| formula | symmetry | theory | mean electron mass [electron masses] |
|---|---|---|---|
| K3FeV2O8 | P-3m1 | r²SCAN+U | 2.30 |